First-principles data

monoclinic ZrO$_{2}$ in #14, Nb-La pair (NbZr–LaZr)
functional: DFT-HSE06
remark: the host may rearrange around La_Zr–Nb_Zr(+2); shallow levels aren't counted
maximum stable charge: 2 e